Calculated properties

We ran r2SCAN+rVV10 on Be3ZnGa4As4Te4 (space group P2221) and found that its static permittivity that screens a point charge is 11.2. When Ca3Mg2Te5 (space group P63/mmc) is calculated with r2SCAN+rVV10, the static permittivity that screens a point charge is 14.2. When CaLuScZrS6 (space group C2) is calculated with r2SCAN meta-GGA, the static permittivity that screens a point charge is 15.8. When Sr3SnSe2S2 (space group Cm) is calculated with r2SCAN+rVV10, the static permittivity that screens a point charge is 15.1. We ran r2SCAN meta-GGA on Ca2MgTeSe2 (space group Immm) and found that its static permittivity that screens a point charge is 16.0. When the sodium yttrium magnesium sulfide NaYMg2S4 (space group P2/c) is calculated with r2SCAN meta-GGA, the static permittivity that screens a point charge is 17.9. When the lead yttrium niobium oxide Pb2YNbO6 (space group C2/c) is calculated with r2SCAN meta-GGA, the static permittivity that screens a point charge is 91.8. When Bi3SbTe6 (space group P21/m) is calculated with r2SCAN+rVV10, the static permittivity that screens a point charge is 55.1.